Computed values

Within rev-vdW-DF2, the reaction WCl3* → WCl2* + Cl* on Si-terminated tetragonal WSi2(112) is found to have a W-Cl distance in the transition state (breaking bond) of 3.03 Å, a magnitude of the transition state's imaginary frequency (rigid slab) of 33 cm-1, a net Bader charge on the adsorbate in the transition state of -1.40 e and a zero-point correction to the forward barrier of 0.00 eV.